Simulation summary

formula	symmetry	case	theory	remark	result	measured
BiNaO6Sr3	No. 167	-	PBE	-	ΔE_f -2.1 eV/atom	-
Ge9Sn	No. 160	-	PBE	-	density of states within about 0.4 eV of the Fermi energy 0.056 states/eV per atom	-
Sc2SeTe2	No. 166	2D form, N = 2 layers	PBE+D3(BJ)	-	cleaving energy 0.5 J/m2	-
InNb6Sn	No. 200	substitutional Sb on the Sn site, on 1 of 4 sublattice sites	PBE	-	cell length a 5.316 Å; mean distance between the dopant and its 12 nearest neighbours 2.955 Å; change in average atomic volume -0.114 %	-
α-O5V2	-	2D form, N = 2 layers	LDA	-	conduction band minimum below the vacuum level 7.2 eV	O5V2 (Pmmn): electron affinity = 6.46 eV
MoS4W	No. 51	neutral Cu interstitial, 24-atom supercell, referenced to the pure elements	r2SCAN+D3(BJ)	-	defect formation enthalpy ΔH_f 1.5 eV	-
zinc-blende CdS	No. 216	-	PBEsol	-	Voigt–Reuss–Hill shear modulus 17.39 GPa; E_Hill 47.71 GPa; C11 74.45 GPa; C12 55.64 GPa; C44 26.23 GPa; ν_H 0.372	CdS (hexagonal, P63mc): shear modulus = 15 GPa (polycrystal, 293 K), Young's modulus = 42 GPa (293 K, polycrystal average from single-crystal data), Poisson's ratio = 0.38 (polycrystal, 293 K)
Bi4Se3Te3	No. 8	substitutional Sb on the Bi site (site 3 of 4), on 1 of 12 sublattice sites	rVV10	-	cell length a 7.534 Å; length of lattice vector b 4.349 Å; cell length c 20.18 Å; mean distance between the dopant and its 6 nearest neighbours 3.088 Å; change in average atomic volume -0.438 %	-
MoSTe	No. 164	2D form, number of layers: 1	LDA	doubtful	conduction band minimum below the vacuum level 3.5 eV	-
zinc-blende GeSi	-	-	revTPSS	doubtful: it includes the strain energy of another functional's geometry	mixing enthalpy (reference states: Ge and Si, both in space group Fd-3m) 19.69 meV/atom	-
CuNbO3	No. 167	(11-20)-oriented surface, film 7.7 angstroms in thickness	PBEsol	-	valence band maximum below the vacuum level 5.7 eV	-
C4HfTa3	No. 166	neutral missing Hf atom, 32-site supercell	optB88-vdW	-	density of states within about 0.4 eV of the Fermi energy 0.286 states/eV per atom	-